Formula, System, Theory, Remark, Result
Si3N4 on Si(111), "N vacancy (charge -1; 1.2 Å into the amorphous Si3N4 from the interface; nearest its centre are Si at 1.6 Å, Si at 1.7 Å and Si at 2.1 Å) in a stack", PBEsol on HSE06 geometries, atoms' shifts narrowly missed their lab check; one small model of the interface, "initial-state Si 2p BE with the defect minus that without it, for one atom 1.6 Å from the defect center -0.57 eV; initial-state Si 2p BE with the defect minus that without it, for one atom 1.7 Å from the defect center -0.06 eV; initial-state Si 2p BE with the defect minus that without it, for one atom 2.1 Å from the defect center -1.10 eV; initial-state N 1s BE with the defect minus that without it, for one atom 2.6 Å from the defect center 0.09 eV; initial-state N 1s BE with the defect minus that without it, for one atom 2.8 Å from the defect center -0.26 eV; initial-state Si 2p BE with the defect minus that without it, for one atom 2.8 Å from the defect center -0.25 eV"
bilayer of a-HfO2 on top of a-SiO2, "interstitial O (charge 0; 2.2 Å into the amorphous SiO2 from the interface; nearest its centre are O at 0.0 Å, O at 1.5 Å and Si at 1.7 Å) in a stack", PBEsol on HSE06 geometries, atoms' shifts narrowly missed their lab check; one small model of the interface, "defect-induced initial-state Si 2p binding-energy shift for one atom 3.6 Å from the defect center (lower-valued of 2 site types at that distance) 0.04 eV; defect-induced initial-state Si 2p binding-energy shift for one atom 3.6 Å from the defect center (higher-valued of 2 site types at that distance) 0.11 eV; initial-state Si 2p BE with the defect minus that without it, for one atom 3.7 Å from the defect center 0.02 eV"
HfO2 on Si(001), "Si dangling bond (backed by three Si) (charge -1; 0.3 Å into the Si from the interface; nearest its centre are Si at 0.0 Å, Si at 2.4 Å and Si at 2.4 Å) in a stack", PBEsol on HSE06 geometries, atoms' shifts narrowly missed their lab check; one small model of the interface, "initial-state ΔBE(Si 2p) due to the defect (avg. of 2 atoms, 3.8 Å from defect center) -0.20 eV; initial-state ΔBE(O 1s) due to the defect (avg. of 2 atoms, lower ΔBE of 2 site types 3.9 Å from defect center) -0.14 eV; defect-induced initial-state O 1s binding-energy shift for one atom 3.9 Å from the defect center (higher-valued of 2 site types at that distance) -0.08 eV; initial-state Si 2p BE with the defect minus that without it, for one atom 3.9 Å from the defect center -0.22 eV; initial-state O 1s BE with the defect minus that without it, for one atom 4.0 Å from the defect center -0.03 eV; initial-state Si 2p BE with the defect minus that without it, for one atom 4.0 Å from the defect center -0.20 eV"
SiO2 on 4H-SiC(11-20), "Si vacancy (charge -2; spin moment 2 μB; 5.3 Å into the 4H-SiC from the interface; nearest its centre are C at 2.0 Å, C at 2.1 Å and C at 2.1 Å) in a stack", PBEsol on HSE06 geometries, atoms' shifts narrowly missed their lab check; one small model of the interface, "initial-state contribution to the defect-induced Si 2p binding-energy shift ΔEB of an individual atom 3.1 Å from the defect center (algebraically 3rd highest of 3 distinct shifts at that distance) -1.26 eV; defect-induced Si 2p core-level binding energy shift (initial-state approximation, single atom at 3.1 Å from the defect centre, 2nd highest in value of 3 groups there) -1.07 eV; initial-state Si 2p binding-energy shift caused by the defect (mean over 5 atoms 3.1 Å from the defect's centre, the highest in value of 3 sorts there) -0.85 eV; initial-state C 1s BE with the defect minus that without it, for one atom 3.6 Å from the defect center -0.82 eV"
SiO2 on (001)-oriented Si, "Si dangling bond (backed by three Si, a model of the Pb1 centre) with added Br (charge 0; at the interface; nearest its centre are Br at 1.1 Å, Si at 1.1 Å and Si at 2.6 Å) in a stack", PBEsol on HSE06 geometries, atoms' shifts narrowly missed their lab check; one small model of the interface, "initial-state Si 2p BE with the defect minus that without it, for one atom 3.7 Å from the defect center -0.01 eV; defect-induced initial-state O 1s binding-energy shift for one atom 3.8 Å from the defect center (lower-valued of 2 site types at that distance) -0.09 eV; defect-induced initial-state O 1s binding-energy shift for one atom 3.8 Å from the defect center (higher-valued of 2 site types at that distance) -0.03 eV; initial-state O 1s BE with the defect minus that without it, for one atom 3.9 Å from the defect center -0.08 eV; initial-state O 1s BE with the defect minus that without it, for one atom 4.0 Å from the defect center 0.06 eV; initial-state O 1s BE with the defect minus that without it, for one atom 4.1 Å from the defect center 0.04 eV"
HfO2/SiO2/Si0.75Ge0.25(001) (channel strained to Si), "Si dangling bond (backed by two Ge and one Si) with added F (charge 0; at the Si0.75Ge0.25/SiO2 interface at the channel's lower face; nearest its centre are F at 0.8 Å, Si at 0.8 Å and Ge at 2.7 Å) in a stack", PBEsol on HSE06 geometries, atoms' shifts narrowly missed their lab check; one small model of the interface; the alloy is an ordered stand-in, "initial-state Si 2p BE with the defect minus that without it, for one atom 0.8 Å from the defect center 0.86 eV; initial-state ΔBE(Ge 2p) due to the defect (avg. of 2 atoms, 2.7 Å from defect center) 0.01 eV; initial-state Si 2p BE with the defect minus that without it, for one atom 2.9 Å from the defect center 0.02 eV; initial-state ΔBE(O 1s) due to the defect (avg. of 2 atoms, 3.2 Å from defect center) -0.15 eV; initial-state Si 2p BE with the defect minus that without it, for one atom 3.3 Å from the defect center -0.01 eV; initial-state ΔBE(O 1s) due to the defect (avg. of 2 atoms, 3.3 Å from defect center) -0.01 eV"
fully strained Si0.5Ge0.5 epilayer on (001)-oriented silicon, "Si vacancy (charge 0; 7.7 Å into the Si0.5Ge0.5 from the interface; nearest its centre are Ge at 2.0 Å, Si at 2.1 Å and Si at 2.1 Å) in a stack", PBEsol on HSE06 geometries, atoms' shifts narrowly missed their lab check; one small model of the interface, "initial-state Si 2p BE with the defect minus that without it, for one atom 3.8 Å from the defect center -0.04 eV; initial-state ΔBE(Ge 2p) due to the defect (avg. of 2 atoms, 3.9 Å from defect center) -0.08 eV; initial-state ΔBE(Si 2p) due to the defect (avg. of 4 atoms, 3.9 Å from defect center) -0.09 eV; initial-state Si 2p BE with the defect minus that without it, for one atom 4.0 Å from the defect center -0.11 eV; initial-state Ge 2p BE with the defect minus that without it, for one atom 4.4 Å from the defect center -0.01 eV"
SiO2 with an underlying Si3N4 layer, "O vacancy (charge -1; spin moment 1 μB; 0.3 Å into the amorphous Si3N4 from the interface; nearest its centre are Si at 1.3 Å, Si at 1.5 Å and O at 2.1 Å) in a stack", PBEsol on HSE06 geometries, atoms' shifts narrowly missed their lab check; one small model of the interface; the carrier is trapped on other atoms nearby, "initial-state Si 2p BE with the defect minus that without it, for one atom 1.3 Å from the defect center -0.89 eV; initial-state Si 2p BE with the defect minus that without it, for one atom 1.5 Å from the defect center -0.61 eV; initial-state O 1s BE with the defect minus that without it, for one atom 2.1 Å from the defect center -0.64 eV; defect-induced initial-state N 1s binding-energy shift for one atom 2.5 Å from the defect center (lower-valued of 2 site types at that distance) -0.91 eV; defect-induced initial-state N 1s binding-energy shift for one atom 2.5 Å from the defect center (higher-valued of 2 site types at that distance) -0.40 eV; initial-state O 1s BE with the defect minus that without it, for one atom 2.6 Å from the defect center -0.54 eV"
ZrO2 on Si(001) with an interfacial SiO2 layer, "interstitial H (charge -1; 2.8 Å into the amorphous SiO2 from the Si/SiO2 interface at the channel's upper face; nearest its centre are H at 0.0 Å, Si at 1.4 Å and O at 2.1 Å) in a stack", PBEsol on HSE06 geometries, atoms' shifts narrowly missed their lab check; one small model of the interface; atoms move off their sites, "initial-state Si 2p BE with the defect minus that without it, for one atom 1.4 Å from the defect center -1.10 eV; initial-state O 1s BE with the defect minus that without it, for one atom 2.1 Å from the defect center -1.54 eV; initial-state contribution to the defect-induced O 1s binding-energy shift ΔEB of an individual atom 2.5 Å from the defect center (algebraically 3rd highest of 3 distinct shifts at that distance) -0.27 eV; defect-induced O 1s core-level binding energy shift (initial-state approximation, single atom at 2.5 Å from the defect centre, 2nd highest in value of 3 groups there) -0.04 eV; initial-state O 1s core-electron binding energy shift (ΔCEBE) induced by the defect on one atom lying 2.5 Å from its centre, the highest in value of 3 classes at that radius 0.06 eV; initial-state O 1s BE with the defect minus that without it, for one atom 2.6 Å from the defect center -0.17 eV"
Si2N2O on (001)-oriented Si, "N vacancy (charge -1; 3.2 Å into the amorphous Si2N2O from the interface; nearest its centre are Si at 1.0 Å, Si at 1.6 Å and Si at 2.0 Å) in a stack", PBEsol on HSE06 geometries, atoms' shifts narrowly missed their lab check; one small model of the interface, "initial-state Si 2p BE with the defect minus that without it, for one atom 1.0 Å from the defect center -0.94 eV; initial-state Si 2p BE with the defect minus that without it, for one atom 1.6 Å from the defect center -0.29 eV; initial-state Si 2p BE with the defect minus that without it, for one atom 2.0 Å from the defect center -1.00 eV; initial-state N 1s BE with the defect minus that without it, for one atom 2.4 Å from the defect center -0.37 eV; initial-state N 1s BE with the defect minus that without it, for one atom 2.5 Å from the defect center 0.14 eV; initial-state O 1s BE with the defect minus that without it, for one atom 2.6 Å from the defect center -0.29 eV"
SiO2 on Si0.5Ge0.5(001) strained to Si, "O vacancy (charge 0; 4.5 Å into the amorphous SiO2 from the interface; nearest its centre are Si at 1.3 Å, Si at 1.3 Å and O at 2.2 Å) in a stack", PBEsol on HSE06 geometries, atoms' shifts narrowly missed their lab check; one small model of the interface; the alloy is an ordered stand-in, "initial-state ΔBE(Si 2p) due to the defect (avg. of 2 atoms, 1.3 Å from defect center) 0.01 eV; initial-state O 1s BE with the defect minus that without it, for one atom 2.2 Å from the defect center 0.09 eV; defect-induced initial-state O 1s binding-energy shift for one atom 2.4 Å from the defect center (lower-valued of 2 site types at that distance) 0.04 eV; defect-induced initial-state O 1s binding-energy shift for one atom 2.4 Å from the defect center (higher-valued of 2 site types at that distance) 0.14 eV; initial-state ΔBE(O 1s) due to the defect (avg. of 2 atoms, 2.5 Å from defect center) 0.01 eV; initial-state O 1s BE with the defect minus that without it, for one atom 2.6 Å from the defect center 0.04 eV"
SiO2 on (001)-oriented Si0.75Ge0.25 strained to match the silicon lattice, "Ge vacancy (charge -1; spin moment 1 μB; 7.7 Å into the Si0.75Ge0.25 from the interface; nearest its centre are Si at 1.6 Å, Ge at 2.0 Å and Si at 2.0 Å) in a stack", PBEsol on HSE06 geometries, atoms' shifts narrowly missed their lab check; one small model of the interface; the alloy is an ordered stand-in, "initial-state Si 2p BE with the defect minus that without it, for one atom 1.6 Å from the defect center 0.57 eV; initial-state Ge 2p BE with the defect minus that without it, for one atom 2.0 Å from the defect center -0.54 eV; initial-state Si 2p BE with the defect minus that without it, for one atom 2.0 Å from the defect center -0.27 eV; initial-state Si 2p BE with the defect minus that without it, for one atom 2.4 Å from the defect center -0.28 eV; initial-state Si 2p BE with the defect minus that without it, for one atom 3.5 Å from the defect center -0.05 eV; initial-state ΔBE(Si 2p) due to the defect (avg. of 3 atoms, 3.6 Å from defect center) -0.18 eV"